Simulation summary

Ba3GaO (space group Pm-3m) | revTPSS (remark: doubtful: it includes the strain energy of another functional's geometry) | formation energy per atom: -1.18 eV atom⁻¹
TiSn2S4Se2 (space group P-3m1) | DFT-HSE06 (remark: doubtful: it includes the strain energy of another functional's geometry) | formation energy per atom: -0.68 eV atom⁻¹
W3VSe4Te4 (space group Pmm2) | r2SCAN+rVV10 (remark: without LO-TO splitting) | highest optical phonon frequency at Γ: 316 cm-1
Ta2CrIr (space group P4/mmm), -1.2% biaxial strain parallel to (001) | DFT-PBEsol (remark: without LO-TO splitting) | highest optical phonon frequency at Γ: 275 cm-1